Calculated properties

CuCo2As2O8 [P-1], P substituting for As, 1 in 8
functional: r2SCAN meta-GGA
substitutional energy: -3.80 eV

La2Pd3AuP4 [P-4m2]
functional: r2SCAN+SOC
electronic density of states near the Fermi level (within about 0.4 eV): 0.326 states/eV per atom

W2Ga2Al7, (010) film, about 12 Å thick (on the ordered crystal's own axes), with Cd for the outermost Ga
functional: HSE06 hybrid DFT
electronic density of states near the Fermi level (within about 0.2 eV): 0.356 states/eV per atom

ordered Hg0.5Zn0.5O [No. 122], Ag_Hg, substituted fraction x = 1/8
functional: HSE06 hybrid DFT
computed largest energy gap near the Fermi level: 0.470 eV
computed energy gap between occupied and unoccupied states: 0.470 eV
total magnetic moment per cell: 1 μ_B
maximum local spin moment: 0.383 μ_B

NiAuSnSb [P3m1], (11-20) surface, 8.2 Å film
functional: r2SCAN meta-GGA
specific surface energy: 0.86 J/m^2

(100)-oriented Fr2MgF4 surface [No. 139], film 6.3 angstroms in thickness
functional: HISS
electron affinity: 1.41 eV

(101)-oriented La2Cu2Ga surface [No. 127], film 5.2 angstroms in thickness
functional: DFT (PBEsol)
specific surface energy: 1.03 J/m^2

H6Cu3ZnO6Cl2 [No. 164], Zn_Cu⁰, 36 atoms per supercell, pure elements as reference
functional: DFT (PBEsol)
defect formation energy: -1.73 eV

CdGa2SnAs4 [I-42m], Bi substituting for Sn, 1 in 5
functional: r2SCAN meta-GGA
lattice parameter a: 5.889 Å
c-axis lattice parameter: 11.88 Å
average nearest-neighbor distance at the 4-coordinate dopant site: 2.762 Å
volumetric strain based on volume per atom: 1.330 %

(11-20)-oriented Nb2VWC3 surface [No. 160], film 6.1 angstroms in thickness
functional: optB88-vdW
remark: doubtful: it includes the strain energy of another functional's geometry
specific surface energy: 3.03 J/m^2

Al3N2As [No. 186], H_i⁰, 48-site supercell
functional: DFT (PBEsol)
electronic density of states near the Fermi level (within about 0.4 eV): 0.107 states/eV per atom

(100)-oriented Hf2TaSi2 surface [No. 127], film 16.9 angstroms in thickness
functional: r2SCAN meta-GGA
specific surface energy: 2.80 J/m^2

(11-20)-oriented BaPdSbO6 surface [No. 149], film 7.9 angstroms in thickness
functional: mBEEF
electronic density of states near the Fermi level (within about 0.2 eV): 0.834 states/eV per atom

Zr3In4 [No. 127]
functional: PET-MAD-S 1.6 (machine-learned potential)
shear modulus (VRH average): 45.60 GPa
Young's modulus E in the Hill approximation: 115.5 GPa
C11: 168.8 GPa
C12: 34.59 GPa
C13: 50.09 GPa
C33: 135.6 GPa

Sn4PtS9Se [No. 156], Sn_S⁰ (site 5 of 9), 45-site supercell
functional: HSE06+D3(BJ)
computed largest energy gap near the Fermi level: 0.475 eV
computed energy gap between occupied and unoccupied states: 0.475 eV

Fr4TeO5 [I4], Nb substituting for Te, 1 in 4
functional: HSE06 hybrid DFT
remark: doubtful: the cell's symmetry or starting geometry may have kept it from a lower structure
substitutional energy: -4.35 eV